compound & space group & theory & result \\
\hline
tetragonal Ag₂CdSnSe₄ & I-42m & r2SCAN+rVV10 & electron effective mass m* 0.05 mₑ \\
hexagonal AgAuAl₂O₄ & P-6m2 & DFT (r2SCAN) & stiffness coefficient c11 322 GPa; stiffness coefficient c12 97.3 GPa; stiffness coefficient c13 84.5 GPa; stiffness coefficient c33 509 GPa; stiffness coefficient c44 23.3 GPa \\
tetragonal Rb₂FeCrF₆ & I4/mmm & r2SCAN+U & electron effective mass m* 3.50 mₑ \\
orthorhombic Al₂Mo₃O₁₂ & Pbcn & r2SCAN shifted to the HSE06 gap & na(589 nm) 1.92; refractive index nb at 589 nm 1.93; refractive index along the c axis at 589 nm 1.93 \\